Formula	Symmetry	System	Method	Remark	Formation energy E_f [eV]
Sr2Cu6As5	No. 139	neutral native Sr interstitial, 26-atom cell, chemical potentials of the pure elements	r²SCAN	-	1.70
Mg3Rh3In	No. 166	neutral Rh on the Mg site, 28-atom cell, chemical potentials of the pure elements	PET-OMAD-S (machine-learned potential)	-	2.07
Au4In3Sb	No. 139	neutral Au vacancy defect (next to 5 In and 1 Sb), 32-atom cell, chemical potentials of the pure elements	r2SCAN+SOC	doubtful: it includes the strain energy of another functional's geometry	0.65
Ni3Sn2Sb2	No. 1	neutral Sb on the Sn site (6-fold site), 35-atom cell, chemical potentials of the pure elements	MACE-MPA-0 (machine-learned potential)	-	0.20